{"compound": "amorphous InGaZnO4 (cooled at 270 K/ps)", "system": "O atom (bonded to 1 In and 2 Ga; to 1 In, 2 Ga and 1 Zn without the defect; 2.73 Å from the defect) at an O vacancy holding one H (charge -1; as H on metal; the missing O was bonded to 2 In and 2 Zn; nearest metals Zn at 1.8 Å, In at 2.1 Å, Zn at 2.1 Å, In at 2.4 Å and Ga at 3.3 Å)", "method": "r2SCAN", "remark": "such values missed their lab check; a learned potential made the glass; it may ionize in a larger cell; metals trap two of the electrons, and in HSE06 such forms are almost never as stable as charge +1", "¹⁷O NMR quadrupolar coupling parameter C_Q [MHz]": 3.73, "EFG asymmetry parameter η": 0.70}